formula, space group, functional, remark, ΔE_f [eV/atom]
Fr2NbSeI5, I4mm, PET-MAD-S 1.6 (machine-learned potential), -, -1.30
AlCo3V2, P4/mmm, r2SCAN+rVV10, -, -0.32
BiSiTe3, P-31m, vdW-DF3-opt2, doubtful: it includes the strain energy of another functional's geometry, -0.15
GeV7, Pm-3, PET-OMat-S (machine-learned potential), -, -0.17